First-principles data

α-cristobalite SiO2(101) at a hydroxyl coverage of 4.9 nm⁻² (one OH per silanol Si), reaction O-H* + Ge(OEt)4 → O-Ge(OEt)3* + EtOH (first ligand exchange), 1.63 nm² supercell by HSE06-D3(BJ)//r²SCAN+rVV10 => calculated electronic gap of the thin slab model with its surface states prior to the reaction step 7.75 eV, vacuum-aligned highest occupied eigenvalue of the initial slab -9.20 eV, position of the initial slab's lowest empty electronic state relative to E_vac -1.45 eV, calculated gap between the highest occupied and lowest unoccupied levels of the thin slab at the transition state (surface states included) 6.51 eV, calculated E_gap (thin slab, incl. surface states, after reaction, any gas product removed) 6.96 eV, highest occupied level of the slab relative to the vacuum level after the reaction and removal of any gaseous product -7.93 eV
amorphous Si3N4 with 4.3 × 10¹⁴ F/cm² and 4.3 × 10¹⁴ NH/cm², etch step (*N)SiF3 + ClF3(g) → *N(ClF2) + SiF4(g) (ClF3 breaking the last Si-N back bond; once the site has reacted with 2 HF), Si site with initial Si-F bond lengths of 1.57, 1.58 and 1.58 Å and Si-N of 1.67 Å, cleavage of the 1.67 Å bond, 1.16 nm² surface cell by HSE06-D3(BJ)//r²SCAN+rVV10 (remark: its edge-sharing tetrahedra may be unusually reactive; one patch of a glass that a learned potential made; one site of one small amorphous model; the surface is metastable, as it has a lower form) => calculated thin-slab E_gap incl. surface states after reaction and desorption of any volatile product 3.78 eV, highest occupied energy level of the slab relative to vacuum after the reaction step and removal of any gaseous product -7.09 eV, bottom of the slab's unoccupied states relative to vacuum at the end of the step, with any evolved gas removed -3.30 eV
hydroxylated α-Al2O3(0001), with 5.1 terminal OH and 5.1 bridging OH per nm², etch step *Al + *OH + HI(g) → *Al-I + H2O(g) (HI turning OH into H2O), 1.37 nm² cell by HSE06-D3(BJ)//r²SCAN+rVV10 (remark: the saddle covers only a later part of the step; the saddle may be that of another motion) => calculated gap between the highest occupied and lowest unoccupied levels of the thin slab at the TS, including surface states 5.04 eV
Si(100)-(2×1), with one F on each dimer atom, etch step (*Si)2(*SiF)SiF + CF3(g) → (*Si)(*SiF)SiF(CF3) + *Si• (CF3• breaking the Si-Si back bond), 1.18 nm² cell by HSE06-D3(BJ)//r²SCAN+rVV10 (remark: its k-points omit Γ, so the gap may be too wide) => calculated thin-slab bandgap (before the etch step, surface states included) 1.88 eV, pre-reaction highest occupied energy level of the slab with respect to vacuum -7.13 eV, lowest unoccupied orbital energy of the initial slab on the absolute vacuum scale -5.25 eV, calculated gap between the highest occupied and lowest unoccupied levels of the thin slab at the TS, including surface states 1.50 eV, calculated band gap of the thin slab with adsorbed products, including surface states 0.86 eV
H-terminated Ge(110) (one H per surface Ge atom), etch step (*Ge)(*GeH)2Ge• + NF3(g) → (*Ge)(*GeH)2GeF + NF2(g) (the dangling bond taking F from NF3), 1.36 nm² surface cell by HSE06-D3(BJ)//r²SCAN+rVV10 (remark: its k-points omit Γ, so the gap may be too wide) => calculated thin-slab bandgap (before the etch step, surface states included) 1.15 eV, pre-reaction highest occupied energy level of the slab with respect to vacuum -5.03 eV, lowest unoccupied orbital energy of the initial slab on the absolute vacuum scale -3.88 eV, calculated gap between the highest occupied and lowest unoccupied levels of the thin slab at the TS, including surface states 1.12 eV, calculated thin-slab E_gap incl. surface states after reaction and desorption of any volatile product 2.47 eV, highest occupied energy level of the slab relative to vacuum after the reaction step and removal of any gaseous product -5.36 eV